According to r2SCAN+U+rVV10, H3O2Fe2As3F20 (space group C2/m, monoclinic) has a net magnetic moment μ of 0.00 μB per atom. According to DFT (r2SCAN), Cs4SiTe4 (space group P-43n, cubic) has a K_0 of 13 GPa. According to DFT (r2SCAN), Sr7Tc8O24 (space group Pm-3m) has a volume of 12.5 Å^3/atom. According to DFT (r2SCAN), Na8TiO6 (space group I-4) has a net magnetic moment μ of 0.00 μB per atom. According to r2SCAN+U+rVV10, Ni2PdSnO5 (space group Pm) has a volume of 10.9 Å^3/atom. At the r2SCAN+rVV10 level, TiPb2O6 (space group Pca2_1, orthorhombic) (non-spin-polarized) shows an E_form of -1.79 eV/atom. According to DFT (r2SCAN), the (0001) surface of TaBeB (space group P63/mmc) has a specific surface energy of 3.97 J m⁻². At the hybrid DFT (HSE06) level, C4N5S3 (space group P-1, triclinic) shows a calculated energy gap of 1.16 eV. At the r2SCAN+U+rVV10 level, Ni2CuBiO6 (space group Pnma, orthorhombic) shows a net magnetic moment μ of 0.60 μB per atom. According to DFT (r2SCAN), AlDy2FrO5 (space group I4/mcm, tetragonal) has a density ρ of 8.64 g/cm^3 and an energy above the lowest-energy combination of other phases of 321 meV atom⁻¹. According to DFT (r2SCAN), TaMg2LaO6 (space group P2_1, monoclinic) has a shear modulus of elasticity of 66 GPa and a Young's modulus of 173 GPa. According to r2SCAN+rVV10, CrZn3P4 (space group I-42m) has a maximum on-site magnetic moment of 0.95 μB, a net magnetization of 0.01 T, an abs((N_↑ − N_↓)/(N_↑ + N_↓)) at E_F of 52 % and a min(E_non-FM) − E_FM of 18 meV per magnetic atom. At the DFT (r2SCAN) level, WRuCu2O6 (space group P-1, triclinic) shows a maximum on-site magnetic moment of 0.84 μB, a net magnetization of 0.05 T and an abs((N_↑ − N_↓)/(N_↑ + N_↓)) at E_F of 8 %. At the r2SCAN+U level, ZrV2O5 (space group P21/c) shows a maximum on-site magnetic moment of 1.49 μB, a net magnetization of 0.00 T and a min(E_non-FM) − E_FM of -9 meV per magnetic atom. At the hybrid DFT (HSE06) level, CdPb3TeSe3 (space group Pm-3m, cubic) shows a calculated energy gap of 0.00 eV. At the r2SCAN+rVV10 level, NiYLaS5 (space group P4/nmm, tetragonal) shows a volume of 19.7 Å^3/atom.